Computed values

r2SCAN predicts that Al2PAs (R-3m) has an average DOS within approximately ±0.2 eV of the Fermi level of 0.284 states/eV per atom and an average band velocity magnitude at E_F of 7.079 10⁵ m/s.

LDA+U gives cubic Sc₃Tl (Pm3̄m) an average DOS within approximately ±0.2 eV of the Fermi level of 1.872 states/eV per atom, an average band velocity magnitude at E_F of 1.541 10⁵ m/s, a G_VRH of 32.98 GPa, a VRH Young's modulus of 85.98 GPa, an elastic constant C11 of 107.3 GPa and an elastic constant C12 of 55.81 GPa.

PBE predicts that V3WC4 (Pm-3m) has an average DOS within approximately ±0.2 eV of the Fermi level of 0.562 states/eV per atom.

PBEsol gives orthorhombic In₂BiBr (Imm2) ((001)-plane biaxial strain: +0.75%) an average DOS within approximately ±0.2 eV of the Fermi level of 0.319 states/eV per atom, an average band velocity magnitude at E_F of 6.677 10⁵ m/s, a strain energy of 1.000 meV/atom and an average in-plane stress (tensile positive) of 0.561 GPa.

revPBE gives PtAu (P4/mmm) (+1% biaxial strain in the (110) plane, other dimensions held) an average DOS within approximately ±0.2 eV of the Fermi level of 0.829 states/eV per atom, an average band velocity magnitude at E_F of 4.718 10⁵ m/s, a strain energy of 3.775 meV/atom and an average in-plane stress (tensile positive) of 3.337 GPa.

LDA gives orthorhombic ordered Hf₀.₅Ti₀.₅Si (Cmmm) an average DOS within approximately ±0.2 eV of the Fermi level of 0.463 states/eV per atom.

LDA gives rhombohedral Sm₂YCdZn₄ (R3̄m) (-3% strain along [0001], no Poisson relaxation) an average DOS within approximately ±0.2 eV of the Fermi level of 2.357 states/eV per atom, a spin polarization near the Fermi level of 76.86 %, a largest local spin magnetic moment μ_spin of 5.442 μB, a strain energy of 7.437 meV/atom and a σ_uniaxial (tensile > 0) of -4.176 GPa.

RPBE predicts that tetragonal LaAl₄ (I4/mmm) (lattice fixed to that of SrAl₄) has an average DOS within approximately ±0.2 eV of the Fermi level of 0.527 states/eV per atom.

optB86b-vdW gives rhombohedral VTaC₂ (R3̄m) ((0001)-plane biaxial strain: +0.5%) an average DOS within approximately ±0.2 eV of the Fermi level of 0.432 states/eV per atom and an average band velocity magnitude at E_F of 4.701 10⁵ m/s.

AM05 predicts that MnFePd3Co3 (P2/m) (+4.5% biaxial strain in the (010) plane) has an average DOS within approximately ±0.2 eV of the Fermi level of 0.954 states/eV per atom, a spin polarization near the Fermi level of -61.14 % and a largest local spin magnetic moment μ_spin of 3.481 μB.

PBE predicts that tetragonal MoPd₂NiGe₂ (P4̄m2) has an average DOS within approximately ±0.2 eV of the Fermi level of 1.026 states/eV per atom.

LDA (VWN) gives tetragonal PtHgSb₃ (I4mm) an average DOS within approximately ±0.2 eV of the Fermi level of 0.538 states/eV per atom.

PBE gives A15 V₃Ge (Pm3̄n) (+1.5% strain along [001], no Poisson relaxation) an average DOS within approximately ±0.2 eV of the Fermi level of 1.447 states/eV per atom, a strain energy of 1.827 meV/atom and a σ_uniaxial (tensile > 0) of 3.672 GPa.

r2SCAN predicts that monoclinic FeCr₂Se₄ (C2/m) has an average DOS within approximately ±0.2 eV of the Fermi level of 0.801 states/eV per atom.

rev-vdW-DF2 predicts that Sn2TiTaO6 (Pmm2) (remark: doubtful: a missing or small moment may come from starting with too little spin, or none) has an average DOS within approximately ±0.2 eV of the Fermi level of 0.361 states/eV per atom.

r2SCAN predicts that hexagonal close-packed Ru ((0001)-plane biaxial strain: +2.25%) has an average DOS within approximately ±0.2 eV of the Fermi level of 0.781 states/eV per atom, an average band velocity magnitude at E_F of 6.856 10⁵ m/s, a strain energy of 25.95 meV/atom and an average in-plane stress (tensile positive) of 13.43 GPa.